Sc4PS4 (I4/m), (110) surface, 17.3 Å film
functional: vdW-DF2
E_vac − EF: 4.1 eV

In6Se5S (P3m1, #156), Ga substitutional on In (site 2 of 6), 1 out of 18
functional: r²SCAN+D3(BJ)
substitution energy E_sub: 0.1 eV

CsAuSe3 (C2/c), (110) surface, 11.0 Å film
functional: HSE06
specific surface energy: 0.1 J/m^2

Cs4F3Br (Pmmm, #47)
functional: HSE06
theoretical energy gap: 5.7 eV